Calculated properties

Task: estimate the r2SCAN+rVV10//rev-vdW-DF2 result for SiH3OC(CH3)(CHC(CH3)(O)) surface species on Co/Si-terminated CoSi2(110) (remark: the same calculation in rev-vdW-DF2 missed its lab check on binding energies; a lower, chelated state may have been missed; some starts fell apart, so it may be short-lived).
Answer: adsorption Gibbs free energy ΔG_ads(T, p) at T = 200 °C and p = 10 Pa, harmonic approximation -0.54 eV, adsorption Gibbs free energy ΔG_ads(T, p) at T = 300 °C and p = 10 Pa, harmonic approximation -0.23 eV and adsorption Gibbs free energy ΔG_ads(T, p) at T = 400 °C and p = 10 Pa, harmonic approximation 0.08 eV

Task: estimate the RPBE ΔSCF on r2SCAN+rVV10 geometries result for a C atom (bonded to H and 2 C, and to Si of the surface) of intact adsorbed MgCp2 on bare Pnma-NiSi(010) (shortest cell edge along b) (adsorbate coverage of 0.89 per nm²) (remark: not checked against measurements; the thin slab distorts; the surface is metastable, as it has a lower form; partly dissociated, with a bond stretched by over 18%; at best metastable, as a reacted form is lower).
Answer: core-level C 1s binding-energy shift (relative to C bonded to H, 2 C and Mg in gaseous MgCp2, after adding the adsorbate-free surface's work function) -0.99 eV

Q: What does r2SCAN on HSE06 geometries give for Ru replacing Hf (Ru_Hf) in monoclinic hafnium(IV) oxide (spin-3/2 center with charge +1 and roughly C1 symmetry)?
A: The total hafnium spin population is 0.04 electrons, the total oxygen spin population is 0.89 electrons and the total ruthenium spin population is 2.07 electrons.

Task: estimate the r2SCAN+rVV10 + harmonic transition-state theory on rescaled rev-vdW-DF2 geometries and vibrations result for inward diffusion of H at the Ir(100) surface (1.7 H atoms/nm², from its most stable site up to 2.15 Å deep to that 2.15 to 4.3 Å deep, no tunneling) (remark: the real surface reconstructs, unlike this one).
Answer: base-10 logarithm of the rate constant in s⁻¹ at 200 °C 9.0, base-10 logarithm of the rate constant in s⁻¹ at 300 °C 9.7 and base-10 logarithm of the rate constant in s⁻¹ at 400 °C 10.1

Q: What does r2SCAN on r2SCAN+rVV10 geometries give for a Cl atom (in ClMoO2; bonded to Mo, and to Pd of the surface) of the adsorbed product of the step MoO2Cl2 → MoO2Cl* + Cl* on Pd(111) (clean surface) (adsorbate coverage of 0.95 per nm²) (remark: the product may have lower forms)?
A: The Bader atomic charge q(Cl) in the electronic ground state is -0.48 e, the Bader charge of Cl with the core hole (hole charge included) is 0.02 e and the increase in the adsorbate's Bader electron population with the core hole (an overestimate of the charge transfer) is 0.65.

Q: What does TASK on r2SCAN+rVV10 geometries give for a short-circuited Ru(0001)/ZrO2(001)/Ru(0001) capacitor with a polar Pca2_1 film (film thickness: 8 cation planes, electrodes: hcp Ru strained to the film, interfaces: abrupt, single domain, P reference: cubic fluorite) (remark: not checked against measurements; the electrode is strained by up to 5.5%)?
A: The E_z in the film (+z along the out-of-plane polarization) is 1.4 MV/cm.

Task: estimate the rev-vdW-DF2 with spin-orbit coupling result for a 4-layer stack of WS2 in AbA CaC AbA BcB stacking (sites lettered from the bottom, anions in capitals) (remark: not checked against measurements).
Answer: VB edge position at Γ relative to E_vac on the upper side -5.448 eV, VBM weight on layer 1 from the bottom 7 %, VBM weight on layer 2 from the bottom 30 %, VBM weight on layer 3 from the bottom 46 %, VBM weight on layer 4 from the bottom 17 % and CB edge position (0.53 of the way from the zone centre to K) vs. top vacuum level -4.457 eV

Task: estimate the HSE06 result for Mo replacing Ge (Mo_Ge) in Ge1 Si3 [P-4m2] (alloy with ordered site occupancies) (remark: a charge may not be stable; this method missed its lab check).
Answer: most positive stable charge 0.00 e and minimum stable charge q_min -1 e

Q: What does PBEsol on r2SCAN geometries give for Ga replacing Mo at a stacking fault with (110) fault plane in MoSi2 (moly disilicide) [I4/mmm] (1/4[1-11] translation across the fault plane) (remark: not checked against measurements)?
A: The E_seg at the site nearest the fault plane, negative for binding is 0.124 eV and the ΔE_seg (most favorable site near the fault, negative = segregation favored) is -0.169 eV.

Task: estimate the r2SCAN on r2SCAN+rVV10 geometries result for a surface Ru atom (bonded to H and 9 Ru, and to C of the adsorbate; level with the adsorbate-free surface's top heavy atom; one of 2 alike) beside reacted SiMe3F (split into C2H6FSi (on Ru) and CH3 (on Ru)) on Ru(0001) (clean surface) (adsorbate coverage of 0.99 per nm²) (remark: other products may be lower).
Answer: Bader atomic charge q(Ru) in the electronic ground state 0.04 e and Bader charge of Ru with the core hole (hole charge included) -0.23 e

Q: What does HSE06 give for the Si–O complex (Si_N–O_i) in β-trisilicon tetranitride (lowest-energy structure taken separately for each charge) (remark: not checked against measurements)?
A: The relaxation volume for q = -1, E_F at the VBM is 16.1 Å^3, the relaxation volume ΔV_rel of the -1 charge state, Fermi energy at the conduction band edge is 13.9 Å^3, the gradient of formation energy against tensile biaxial strain, (001) plane, charge -1, p-type limit (E_F at VBM) is -293 meV/%, the lowest slope of formation energy vs. tensile strain among defect orientations, uniaxial stress along [100], charge -1, Fermi level at the valence band maximum is -104 meV/% and the max. dE_f/dε over orientations (uniaxial stress ∥ [100], tensile ε > 0, q = -1, E_F = E_VBM) is -71 meV/%.

Task: estimate the r2SCAN+rVV10 result for polar orthorhombic (Pca21) ZrO2 with Ce on 25% of the cation sites (relaxed lattice parameters and positions (zero stress), one Zr24Ce8O64 SQS, no configurational averaging) (remark: the polar phase is strongly distorted).
Answer: V/N_cation 35.81 Å^3 and mean polar shift of the anions from ideal fluorite positions 0.208 Å

Task: estimate the HSE06 result for C on Si's site next to interstitial H in α-quartz SiO2 [P3221] (in its lowest form at each charge) (remark: not checked against measurements).
Answer: relaxation volume for q = -1, E_F at the VBM -2.8 Å^3, relaxation volume ΔV_rel of the -1 charge state, Fermi energy at the conduction band edge -19.6 Å^3, gradient of formation energy against tensile biaxial strain, (001) plane, charge -1, p-type limit (E_F at VBM) 19 meV/%, lowest slope of formation energy vs. tensile strain among defect orientations, uniaxial stress along [100], charge -1, Fermi level at the valence band maximum -20 meV/% and max. dE_f/dε over orientations (uniaxial stress ∥ [100], tensile ε > 0, q = -1, E_F = E_VBM) 46 meV/%

Task: estimate the PBEsol on HSE06 geometries result for a divacancy (V2) (V_Ge–V_Ge) in Ge (germanium) (at the measured lattice, charge -3, spin 1/2, about C1 symmetry, nucleus: Ge with 3 Ge at 2.48 to 2.52 Å, 3.29 Å from the atom with the most spin) (remark: probably depends on the cell's size; sensitive to the k-mesh).
Answer: net unpaired spin inside the atomic Voronoi polyhedron 0.050 electrons

Q: What does r2SCAN+rVV10 give for HfCl4 adsorbed on a full inhibitor layer of butanethiol (bound by BuSH + OH* → C4H9S* + H2O; 5.6 per nm²) on Cu2O(100) surface bearing 5.6 bridging OH groups per nm², representing the native oxide of copper (1.43 nm² supercell)?
A: The shortest hafnium–hydrogen distance, from the molecule to an inhibitor is 3.01 Å, the z-position of the precursor Hf relative to the top heavy atom of the undisturbed layer is 3.4 Å and the net Bader charge of the adsorbed molecule is 0.00 e.

Task: estimate the detailed balance with unit sticking on r2SCAN+rVV10//rev-vdW-DF2 result for CH3CH(CH3)NH2(ads) on NiAl(110) with Al/Ni termination (remark: the same calculation in rev-vdW-DF2 missed its lab check on binding energies).
Answer: log10 k_des (s⁻¹) at 200 °C 4.4, log10 k_des (s⁻¹) at 300 °C 6.5 and log10 k_des (s⁻¹) at 400 °C 8.0

Q: What does transition-state theory on HSE06-D3(BJ)//r2SCAN+rVV10 give for the reaction O-H* + MoO2Cl2 → O-MoO2Cl* + HCl at a full inhibitor layer of aniline (bound by aniline + OH* → C6H6N* + H2O; 2.7 per nm²), less one molecule per cell, on a-TiO2 with an OH site density of 4.1 sites/nm² (at a gas pressure of 10 Pa, in a 1.46 nm² simulation cell) (remark: not checked against measurements; one patch of a glass that a learned potential made; with estimated vibrations)?
A: The log10 of the forward rate constant from the adsorbed state (s⁻¹) at 400 °C is 6.4.

Task: estimate the r2SCAN+rVV10 result for a surface O atom (bonded to H and 2 Zr; donating an H bond to O; 0.3 Å below the adsorbate-free surface's top heavy atom) beside intact adsorbed HCOOH on monoclinic ZrO2(-111) hydroxylated to 4.5 bridged OH groups/nm² (adsorbate coverage of 0.75 per nm²) (remark: at best metastable, as a reacted form is lower; a bond of the surface opens).
Answer: bond length d(O-H) 0.97 Å, O-Zr bond length (min) 2.18 Å, distance from O to its farthest bonded Zr neighbor 2.36 Å and d(H···O) of the donated H-bond 1.92 Å

Task: estimate the RPBE//rev-vdW-DF2 result for the surface reaction SiF_ads → F_ads + Si_ads on the Si termination of PtSi(011) (unit cell with b < a < c).
Answer: energy barrier for the surface reaction from the adsorbed initial state 0.87 eV

Task: estimate the scalar-relativistic CCSD(T) result for an isolated neutral S–Fe atom pair (lowest electronic state obtained, classical binary collision, repulsive part of the potential only, energy in the centre-of-mass frame) (remark: not checked against measurements).
Answer: momentum transfer cross-section σ_mt at a collision energy of 100 eV 2.91 Å², momentum transfer cross-section σ_mt at a collision energy of 300 eV 1.78 Å², momentum transfer cross-section σ_mt at a collision energy of 1000 eV 0.902 Å² and momentum transfer cross-section σ_mt at a collision energy of 3000 eV 0.420 Å²

Task: estimate the r2SCAN+rVV10//rev-vdW-DF2 result for the dissociation of adsorbed SiH2Br2 into adsorbed SiHBr2 and H on Mo(110) (remark: the same calculation in rev-vdW-DF2 missed its lab check; it probably has a faster way to split; the saddle is mainly another motion than the bond's breaking; further bonds break past the saddle).
Answer: energy barrier for the surface reaction from the adsorbed initial state 0.17 eV and transition-state energy referenced to the vapor-phase reactant -2.86 eV

Task: estimate the ωB97M-V/SMD//B3LYP-D4 result for the third transition state in the aqueous cleavage of the Ge-O bond of Ge(OH)3-OH by F⁻ (3 further explicit waters, etchant at 1 mol/L, associative path; at this point: Ge-O breaks and H transfer).
Answer: Wiberg bond index of the Ge–O bond to the leaving group 0.29, intrinsic atomic orbital partial charge on the central germanium atom 1.75 e and leaving-oxygen IAO charge -0.72 e

Q: What does HSE06-D3(BJ)//r2SCAN+rVV10 give for the reaction O-Hf(C5H5)(NMe2)2* + H2O → O-Hf(C5H5)(NMe2)(OH)* + HNMe2 (co-reactant's ligand exchange; following O-H* + HfCp(NMe2)3 → O-Hf(C5H5)(NMe2)2* + HNMe2; the grafted Hf is bonded to one O and one OH of the surface) on hydroxyl-terminated hexagonal La2O3(0001) with a surface OH density of 10.0 nm⁻² (1.20 nm² surface cell) (remark: r2SCAN+rVV10 missed its lab check on barriers; includes a rearrangement after desorption; the barrier may be largely the molecule's release from another site)?
A: The effective energy barrier including the desorption step (largest climb from any state to any later state) is 0.27 eV.

Q: What does PBEsol ΔSCF on HSE06 geometries give for an O atom (bonded to 2 In at 2.09 to 2.10 Å and 1 Hf at 2.16 Å; 4.0 Å from the defect's centre; 1.4 Å into the amorphous In2O3 from the interface) at an O vacancy with added 2 F (charge 0; 0.8 Å into the amorphous In2O3 from the interface) in a stack of amorphous In2O3 with an amorphous HfO2 overlayer (remark: atoms' shifts narrowly missed their lab check; one small model of the interface)?
A: The O 1s chemical shift from the average binding energy in the bulk-like region of the amorphous In2O3 in the absence of the defect is -0.04 eV, the initial-state O 1s CLS vs. the mean line of the defect-free a-In2O3 interior is -0.14 eV and the screening contribution to the O 1s binding-energy shift with respect to the average inside the a-In2O3 without the defect is 0.10 eV.